Computed values

Ti diffusion in fcc Cu along the Σ3 (112) symmetric tilt grain boundary with tilt axis [1$\bar{1}$0]
functional: RPBE
remark: the same calculation in r2SCAN missed its lab check
solute segregation energy from the preferred site in bulk copper (negative for binding): -0.16 eV